| Compound | Symmetry | Case | Functional | Work function [eV] |
|---|---|---|---|---|
| trigonal PdNi(11-20) surface | #156 | slab thickness = 4.0 Å | DFT (PBEsol) | 4.8 |
| orthorhombic Zr$_{3}$Sn(001) surface | #63 | slab thickness = 10.3 Å | HSE06 hybrid DFT | 4.1 |